Calculated properties

Y₂AgZn₄Al₃ [P-4m2] by r2SCAN → lightness in the CIE L*a*b* color space 77, a* value 0.00, b* coordinate in CIELAB colour space 1, C* value in CIELAB color space 1
YRh₂Ge [I4/mmm] by r2SCAN → first-neighbor distance r(Rh–Ge) 2.79 Å, first-neighbor distance r(Y–Rh) 2.79 Å
Fr2MnTe2 [Ibam] by r²SCAN+rVV10 → density of states effective mass for electrons 0.30 mₑ, effective density of states at the conduction band edge at 300 K 4.1e+18 cm^-3, ΔE to next CB (same spin) 0.38 eV, hole effective mass mh* 4.4 mₑ, hole density-of-states effective mass 6.1 mₑ, valence band effective density of states Nv at 300 K 3.7e+20 cm^-3
La₆Ir₃Sb [P2₁/m] by r2SCAN → (ρλ)_max (worst transport axis) 62.7 ×10⁻¹⁶ Ω m²